At the r2SCAN meta-GGA level, the (11-20) surface plane of MgHg2S3 (magnesium mercury sulfide) (#156) (4.1 Å thick film) shows a mean distance to the nearest neighbour of 2.420 Å, a distance between the film's outermost nuclei of 2.511 Å and a shortest distance between two atoms of 2.372 Å.
According to DFT (PBE), the (001) surface plane of CoNiAs2 (cobalt nickel arsenide) (#58) (9.1 Å thick film) has a mean distance to the nearest neighbour of 2.337 Å, a distance between the film's outermost nuclei of 7.425 Å and a shortest distance between two atoms of 2.246 Å.
At the DFT (PBE) level, the ordered NiGe0.5Si0.5(010) surface (#11) (3.4 Å thick film) shows a mean distance to the nearest neighbour of 2.248 Å, a distance between the film's outermost nuclei of 2.931 Å and a shortest distance between two atoms of 2.211 Å.
At the DFT (PBE) level, the (010) surface plane of sinoite (disilicon dinitride oxide) (8.3 Å thick film) shows a mean distance to the nearest neighbour of 1.654 Å, a distance between the film's outermost nuclei of 6.996 Å and a shortest distance between two atoms of 1.612 Å.